Computed values

crystal & symmetry & system & functional & remark & result \\
\hline
Th2PI2 & No. 164 & - & r2SCAN+rVV10 & - & calculated band gap 0.00 eV \\
TiTaSbO6 & No. 2 & - & DFT-r2SCAN & - & bulk over shear modulus 1.76; longitudinal sound speed 5.61 km/s; transverse sound speed 3.19 km/s; mean sound speed 3.55 km/s; Debye temperature 458 K; minimum lattice thermal conductivity 1.3 W/(m K) \\
Mn4Zn2CN & No. 164 & - & DFT-r2SCAN & - & field gradient Vzz (Zn) -4.81 ×10²¹ V/m²; field gradient's asymmetry (Zn) 0.08; quadrupole coupling size (Zn) 14.2 MHz; highest NQR line (Zn) 4.25 MHz; field gradient Vzz (C) 0.57 ×10²¹ V/m²; field gradient's asymmetry (C) 0.20 \\
gamma-brass Cu9Al4 & - & - & DFT-r2SCAN & - & states at the Fermi level per eV per atom of its element (Cu 3d) 0.076; states at the Fermi level per eV per atom of its element (Al 3p) 0.30 \\
Ba3Pd7Au2 & No. 166 & - & DFT-r2SCAN & - & reflectance (450 nm) 50 %; reflectance (550 nm) 51 %; reflectance (633 nm) 55 %; reflectance (650 nm) 55 % \\
Cs4CaU3O12 & Im-3m & - & r2SCAN shifted to the HSE06 gap & - & refractive index at long wavelengths 2.05; electronic permittivity 4.19; refractive index at 589 nm 2.11; Abbe number 21; onset of direct absorption at 1 per μm 3.78 eV; calculated onset above band gap 0.11 eV \\
Y3PdAl2 & No. 123 & - & DFT-r2SCAN & - & mean Bader charge (Y) 1.47 e; mean Bader charge (Pd) -1.75 e; mean Bader charge (Al) -1.32 e \\
KLaUS4 & No. 74 & - & r2SCAN+rVV10 & - & nearest neighbours (U–S) 2.69 Å; nearest neighbours (La–S) 2.89 Å; nearest neighbours (K–S) 2.98 Å \\
Na2SrV4O12 & No. 125 & - & DFT-r2SCAN & - & nearest neighbours (V–O) 1.65 Å; nearest neighbours (Na–O) 2.39 Å; nearest neighbours (Sr–O) 2.57 Å \\
Ba2SrUO6 & No. 225 & - & DFT-r2SCAN & - & mean Bader basin volume (Ba) 26.2 Å³; mean Bader basin volume (Sr) 15.1 Å³; mean Bader basin volume (U) 13.7 Å³; mean Bader basin volume (O) 16.0 Å³ \\
Pd3RhTe8 & No. 12 & - & r2SCAN+rVV10 & - & interband ε2 (0.5 eV) 85; interband ε2 (0.75 eV) 61; interband ε2 (1 eV) 44; interband ε2 (1.25 eV) 38; interband ε2 (1.5 eV) 33; interband ε2 (2 eV) 24 \\
Cs3BaPb2Br9 & No. 164 & - & DFT-HSE06 & - & calculated band gap 3.66 eV \\
Rb2SbCl3F2 & No. 2 & - & r2SCAN+rVV10 & - & shear modulus 9.5 GPa; Young's modulus 24.7 GPa; Poisson ratio 0.31; density 3.57 g/cm³; hydrostatic bulk modulus 21.1 GPa; universal anisotropy index 0.49 \\
TeOF2 & No. 29 & - & r2SCAN+rVV10 & - & nearest neighbours (Te–F) 1.87 Å; nearest neighbours (Te–O) 1.87 Å \\
Mg14CoSb & No. 187 & - & DFT-r2SCAN & - & states at Fermi level with spin-orbit coupling 0.40 per eV per atom \\
CsTlSnSe3 & No. 12 & - & DFT-HSE06 & - & calculated band gap 2.20 eV \\
Ni4AuN & C2/c & - & DFT-r2SCAN & - & permittivity at 633 nm (ε1) -3.0; permittivity at 633 nm (ε2) 19 \\
MoNi9Sn2 & No. 123 & Mössbauer hyperfine parameters of 119Sn & DFT-r2SCAN & - & isomer shift against CaSnO3 or SnO2 (Sn) 1.35 mm/s; quadrupole splitting (Sn) -0.11 mm/s; field gradient Vzz (Sn) 1.29 ×10²¹ V/m²; field gradient's asymmetry (Sn) 0.00 \\
C18H24N2O10S2 & No. 2 & - & DFT-HSE06 & - & calculated band gap 3.95 eV \\
Zr4C3P & No. 194 & - & DFT-r2SCAN & metallic, and in good metals electrons carry most of the heat & bulk over shear modulus 1.39; longitudinal sound speed 7.99 km/s; transverse sound speed 4.84 km/s; mean sound speed 5.34 km/s; Debye temperature 654 K; minimum lattice thermal conductivity 1.7 W/(m K) \\
Na5LiNi2(CO3)2(PO4)2 & Pm & - & r2SCAN+U & - & nearest neighbours (C–O) 1.27 Å; nearest neighbours (P–O) 1.53 Å; nearest neighbours (Li–O) 2.00 Å; nearest neighbours (Ni–O) 2.01 Å; nearest neighbours (Na–O) 2.24 Å \\
Cr3TeI7 & No. 156 & - & r2SCAN+U+rVV10 & - & sizes of spin moments (with spin-orbit coupling, Cr) 3.29 μB; sizes of spin moments (with spin-orbit coupling, Te) 0.33 μB; net spin moment (with spin-orbit coupling) 9.07 μB per formula unit \\
NdAuSb & No. 194 & - & DFT-r2SCAN & - & states at Fermi level with spin-orbit coupling 0.04 per eV per atom \\
Hf4C3As & No. 194 & - & DFT-r2SCAN & - & reflectance (450 nm) 39 %; reflectance (550 nm) 38 %; reflectance (633 nm) 43 %; reflectance (650 nm) 45 % \\